Simulation summary

amorphous Ga-Zn-O with Ga:Zn = 2:1, Ga atom (neighbours O at 1.92, 1.92, 1.94 and 2.04 Å; H at 1.67 Å; nearest metal Ga at 2.72 Å; 1.67 Å from the defect) at an O vacancy holding one H (charge 0; as H on metal; the missing O was bonded to 2 Ga and 2 Zn; nearest metals Ga at 1.8 Å, Ga at 2.0 Å, Zn at 2.1 Å, Zn at 2.7 Å and Zn at 2.8 Å) / HSE06 on r²SCAN geometries (remark: not checked against measurements; a learned potential made the glass; this method's Ga and In couplings were 30 to 70% too small in two measured radicals; the isotropic part lacks core polarization; this form is never the stable one in HSE06) / isotropic ⁶⁹Ga hyperfine coupling: -86.0 MHz / principal ⁶⁹Ga hyperfine value (smallest in size): -67.0 MHz / principal ⁶⁹Ga hyperfine value (middle in size): -93.0 MHz / principal ⁶⁹Ga hyperfine value (largest in size): -98.0 MHz
Ga$_{2}$O$_{3}$ (amorphous), Ga atom (neighbours O at 1.85, 1.89 and 1.95 Å; H at 1.67 Å; nearest metal Ga at 2.95 Å; 1.52 Å from the defect) at an O vacancy holding one H (charge 0; as H on metal; the missing O was bonded to 3 Ga; nearest metals Ga at 1.5 Å, Ga at 1.7 Å, Ga at 2.7 Å, Ga at 2.8 Å and Ga at 3.4 Å) / HSE06 on r²SCAN geometries (remark: not checked against measurements; a learned potential made the glass; this method's Ga and In couplings were 30 to 70% too small in two measured radicals; the isotropic part lacks core polarization; this form is never the stable one in HSE06) / isotropic ⁶⁹Ga hyperfine coupling: 24.8 MHz / principal ⁶⁹Ga hyperfine value (smallest in size): 2.3 MHz / principal ⁶⁹Ga hyperfine value (middle in size): -3.4 MHz / principal ⁶⁹Ga hyperfine value (largest in size): 75.6 MHz
amorphous Ga-Zn-O with Ga:Zn = 1:1, metal with the most spin at an O vacancy (charge +1) / HSE06 on r²SCAN geometries (remark: not checked against measurements; a learned potential made the glass; this method's Ga and In couplings were 30 to 70% too small in two measured radicals; the isotropic part lacks core polarization; such forms are almost never the stable ones; some sites may ionize in a larger cell; some sites aren't minima in HSE06) / isotropic ⁶⁹Ga hyperfine coupling (mean over 28 sites where that is Ga): 2104 MHz / isotropic ⁶⁹Ga hyperfine coupling (lowest of 28 sites where that is Ga): 836 MHz / isotropic ⁶⁹Ga hyperfine coupling (highest of 28 sites where that is Ga): 4338 MHz / scatter (1σ) of the isotropic ⁶⁹Ga hyperfine coupling (over 28 sites where that is Ga): 907 MHz
amorphous InGaZnO4 of low density (4.75 g/cm³), Ga atom (neighbours O at 1.79, 1.82, 1.83 and 1.85 Å; nearest metal Ga at 2.91 Å; 4.41 Å from the defect) at an O vacancy holding one H (charge 0; as H on metal; the missing O was bonded to 2 In and 1 Ga; nearest metals Ga at 1.8 Å, In at 2.3 Å, Zn at 2.9 Å, In at 3.0 Å and Ga at 3.1 Å) / LAK on r²SCAN geometries (remark: not checked against measurements; a learned potential made the glass; the isotropic part lacks core polarization; this form is never the stable one in HSE06) / isotropic ⁶⁹Ga hyperfine coupling: 61.7 MHz / principal ⁶⁹Ga hyperfine value (smallest in size): 57.7 MHz / principal ⁶⁹Ga hyperfine value (middle in size): 58.0 MHz / principal ⁶⁹Ga hyperfine value (largest in size): 69.6 MHz